DFT results

compound	symmetry	system	theory	energy difference ΔE with respect to the unstrained lattice [meV atom⁻¹]	⟨σ_∥⟩ (tension positive) [GPa]
W3MoO12	I4mm	+2% (110) biaxial strain, out-of-plane dimension fixed	DFT-PBEsol	10.65	6.178